Task: estimate the LDA (VWN) result for MnAu2Al (Fm-3m).
Answer: total magnetic moment per atom 0.95 μB/atom
As measured, it has a saturation moment per atom of 0.775 μB.